{"compound": "Ag2TlBiCl6", "space_group": "R3", "method": "DFT (r2SCAN)", "remark": "without LO-TO splitting", "highest-frequency Γ mode without LO–TO splitting [cm-1]": 252}
{"compound": "W₂TiMoS₈", "space_group": "Pmm2", "method": "r2SCAN+rVV10", "remark": "without LO-TO splitting", "highest-frequency Γ mode without LO–TO splitting [cm-1]": 446}
{"compound": "CGe₂Si₅", "space_group": "I-42m", "system": "+2.25% shear strain between [110] and [001]", "method": "DFT (r2SCAN)", "remark": "without LO-TO splitting", "highest-frequency Γ mode without LO–TO splitting [cm-1]": 674}
{"compound": "CuAsSe", "space_group": "P-3m1", "method": "hybrid DFT (HSE06)", "remark": "without LO-TO splitting", "highest-frequency Γ mode without LO–TO splitting [cm-1]": 266}
{"compound": "Ga₇P₂Bi₂Sb₃", "space_group": "R3m", "method": "SevenNet-l3i5 (machine-learned potential)", "remark": "without LO-TO splitting", "highest-frequency Γ mode without LO–TO splitting [cm-1]": 327}
{"compound": "In₂GaP₂Sb", "space_group": "I-4m2", "system": "at 2 GPa", "method": "DFT (r2SCAN)", "remark": "without LO-TO splitting", "highest-frequency Γ mode without LO–TO splitting [cm-1]": 327}
{"compound": "MgCd₂HgS₄", "space_group": "I-42m", "method": "DFT-PBEsol", "remark": "without LO-TO splitting", "highest-frequency Γ mode without LO–TO splitting [cm-1]": 342}
{"compound": "Zr₃Te₂Se", "space_group": "R32", "method": "DFT (LDA)", "remark": "without LO-TO splitting", "highest-frequency Γ mode without LO–TO splitting [cm-1]": 242}
{"compound": "Hf₂CrN", "space_group": "P6₃/mmc", "method": "DFT-PBEsol", "remark": "not the ground state; without LO-TO splitting", "highest-frequency Γ mode without LO–TO splitting [cm-1]": 525}
{"compound": "Zn₄S₃Te", "space_group": "P-4m2", "method": "DFT-PBEsol", "remark": "without LO-TO splitting", "highest-frequency Γ mode without LO–TO splitting [cm-1]": 312}
{"compound": "Mg2YPt2", "space_group": "I4/mmm", "method": "HISS", "remark": "without LO-TO splitting", "highest-frequency Γ mode without LO–TO splitting [cm-1]": 360}
{"compound": "WNi4", "space_group": "I4/m", "system": "+2% uniaxial strain along [100]", "method": "DFT-PBEsol", "remark": "without LO-TO splitting", "highest-frequency Γ mode without LO–TO splitting [cm-1]": 270}
{"compound": "Tl2MoO2S2", "space_group": "C2/c", "system": "on the lattice of K2MoO2S2", "method": "DFT (r2SCAN)", "remark": "without LO-TO splitting", "highest-frequency Γ mode without LO–TO splitting [cm-1]": 854}
{"compound": "Rb₂Cu₂SSe", "space_group": "Amm2", "system": "on the lattice of Cs2Cu2SSe", "method": "DFT (r2SCAN)", "remark": "without LO-TO splitting", "highest-frequency Γ mode without LO–TO splitting [cm-1]": 392}
{"compound": "ilmenite magnesium metastannate", "method": "SevenNet-l3i5 (machine-learned potential)", "remark": "without LO-TO splitting", "highest-frequency Γ mode without LO–TO splitting [cm-1]": 607}
{"compound": "Sc₂MnOs₂Sn", "space_group": "P-3m1", "method": "MACE-MPA-0 (machine-learned potential)", "remark": "without LO-TO splitting", "highest-frequency Γ mode without LO–TO splitting [cm-1]": 232}